Simulation summary

Within r2SCAN+rVV10 with HSE06 band edges, MgO(100) [Fm-3m] contacted by FePt(001) [P4/mmm] (remark: this method failed a lab check: a barrier's change between two metals on one substrate) is found to have a φ_Bn of 4.20 eV and a φ_Bp of 2.49 eV.

the Mo(111)/1L-MoTe2 contact was studied in r2SCAN+rVV10, where its unrelaxed W_sep equals 1.63 J/m^2, its monolayer–substrate separation equals 2.13 Å, its WF of the contact equals 4.05 eV and its change in E_vac after adding the 2D layer equals 0.187 eV.